Computed values

H-passivated Si(001)-(2×1), reaction H* + H* → H2(g) (recombinative desorption) with one atom from each of two neighbouring top atoms that aren't dimerised (SiH-H and SiH-H), surface supercell of 2.36 nm²; transition-state theory on ωB97M-V//r2SCAN+rVV10 with a CCSD(T) cluster correction (remark: r2SCAN+rVV10 missed its lab check on barriers; a lower path may exist); log10(k/s⁻¹) at 400 °C -8.7; log10(k/s⁻¹) at 600 °C -3.7; log10(k/s⁻¹) at 800 °C -0.5; log10(k/s⁻¹) at 1000 °C 1.7